Simulation summary

TiPtSi (F-43m) by DFT (PBE) → lattice parameter along the a axis 5.896 Å
hawleyite (cadmium sulphide), (110) surface, 10.5 Å thin film by DFT (PBEsol) → computed direct band gap 1.481 eV [lab value: bulk CdS (sphalerite, F-43m): band gap = 2.42 eV (298 K)]
CsAlO2 (Fd-3m), neutral O vacancy, 32-atom cell by HSE06@PBE → computed widest band gap in the vicinity of the Fermi level 3.801 eV, computed highest occupied to lowest unoccupied eigenvalue gap 3.801 eV
In3PSb2 (Imm2), (010) surface, 20.1 Å thin film by DFT (PBEsol) → surface energy γ 0.45 J m-2
GeSiO4 (P21) by HSE06@PBE → computed bandgap 5.87 eV
Cd2GeO6Si (R3), point defect Sb_Si, substituted fraction x = 1/4 by WC (remark: doubtful: it includes the strain energy of another functional's geometry) → ΔE_sub 5.41 eV
Pd4S (P-421c), (100) surface, 5.1 Å film by DFT (r2SCAN) → mean nearest-neighbour distance 2.280 Å, extent of the slab's atomic coordinates along the surface normal 4.214 Å, minimum interatomic distance 2.265 Å
Al2CuNi (P4/mmm) by optB86b-vdW → average DOS within approximately ±0.2 eV of the Fermi level 0.237 states/eV per atom, avg. Fermi velocity vF 9.045 10⁵ m/s
GaScN2 (P-4m2), neutral H interstitial, 32-atom cell, from the pure elements by DFT (PBE) → E_f 1.38 eV
LiS3SbSr (P21/c), (001) surface, 12.1 Å thin film by DFT (PBE) → conduction band minimum below the vacuum level 3.17 eV
O8Si2TiZr (Pm) by DFT-LDA (remark: doubtful) → hole effective mass (harmonic mean over directions) 2.030 m₀
KGaF4 (potassium tetrafluorogallate) (I-4m2), point defect In_Ga, substituted fraction x = 1/5 by DFT-LDA (remark: doubtful: it includes the strain energy of another functional's geometry) → ΔE_sub 1.08 eV
CuLaO2, slab model of the (11-20) surface, ca. 8 Å thick, outermost lanthanum exchanged for indium by DFT (PBE) → mean nearest-neighbour distance 1.935 Å, thickness d from the bottommost to the topmost atom 5.449 Å, shortest interatomic distance between a substituted site and the remainder of the film 2.086 Å
Ag2CuSn (Pmn21) by DFT (PBEsol) → atomic volume 16.8 Å³/atom
C15 Mo2Zr (Fd-3m) by DFT (PBE) → average DOS within approximately ±0.4 eV of the Fermi level 0.635 states/eV per atom
GaAlAsSb (R3m), neutral Ga vacancy, under +0.8% of biaxial strain in the (0001) plane (on the ordered crystal's own axes), 28-atom cell, from the pure elements by DFT (PBE) (remark: doubtful) → E_f 2.09 eV
ordered Ge0.25Si0.75O2 (Cmmm), point defect Al_Si (site 2 of 2), substituted fraction x = 1/6 by DFT (r2SCAN) → lattice parameter along the a axis 6.029 Å, lattice constant b 6.024 Å, unit cell dimension c 5.493 Å, mean distance between the dopant and its 6 nearest neighbours 1.866 Å, ΔV/V (per-atom volumes) 1.776 %
NbCo2 (Fd-3m) by DFT (PBEsol) → average DOS within approximately ±0.4 eV of the Fermi level 1.511 states/eV per atom
sudovikovite (platinum diselenide), nanosheet, 1L by DFT (r2SCAN) → conduction band minimum below the vacuum level 4.36 eV
GeSi2C2Sn (P3m1), neutral Si-on-Sn antisite, 24-atom cell by AM05 → average DOS within approximately ±0.4 eV of the Fermi level 0.120 states/eV per atom
H4CdZnO4 (P2/m), sheet, 1 layer by rev-vdW-DF2 → cleavage energy 0.48 J m-2
PbFCl-type zirconium oxysulfide, (101) surface, 9.3 Å thin film by revPBE → conduction band minimum below the vacuum level 3.70 eV
GeSb2Se2Te2 (R3m) by rVV10 → lattice parameter along the a axis 4.221 Å, unit cell dimension c 40.68 Å, crystallographic density Dx 5.788 g cm⁻³, mean nearest-neighbour distance 2.939 Å, average interlayer spacing 13.56 Å
Ba2ClP (R-3m), (11-20) surface, 4.6 Å thin film by DFT (PBE) → conduction band minimum below the vacuum level 0.51 eV